Simulation summary

DFT-PBE run on FSr (P4/mmm) finished: net moment = 0.00 μB per atom
DFT-PBE run on RhSnTa₆ (Pm3̄) finished: net moment = 0.00 μB per atom
r2SCAN+U+rVV10 run on F₃NaV (R3̄c) finished: net moment = 0.00 μB per atom
r2SCAN+U run on NiMn2O6 (Pnnm) finished: net moment = 0.00 μB per atom
DFT-r2SCAN run on BeEr₂Re₂Si₃ (Cmcm) (remark: 4f moments left out) finished: net moment = 0.00 μB per atom
DFT-r2SCAN run on tau-AlMn (P4/mmm) finished: net moment = 0.00 μB per atom
r2SCAN+D4 run on AlICl6 (C2/m) finished: net moment = 0.00 μB per atom
r2SCAN+U run on Mn₂O₁₂S₃ (P1̄) finished: net moment = 0.00 μB per atom
DFT-PBE run on siderite (CFeO₃) finished: net moment = 0.00 μB per atom
DFT-PBE run on Fe₂Ge₂Na (I4/mmm) finished: net moment = 0.64 μB per atom
r2SCAN+rVV10 run on AgBr₅Pt (P1̄) finished: net moment = 0.00 μB per atom
DFT-r2SCAN run on Li₅Sn (Immm) finished: net moment = 0.14 μB per atom
DFT-r2SCAN run on ordered Na₀.₅Li₀.₅BaF₃ (P3̄m1) finished: net moment = 0.00 μB per atom
r2SCAN+U run on BeMn₂O₄ (Pnma) finished: net moment = 0.00 μB per atom
r2SCAN+U+rVV10 run on F₆FeHg (P1̄) finished: net moment = 0.00 μB per atom
DFT-PBE run on AlNi (P2₁3) finished: net moment = 0.00 μB per atom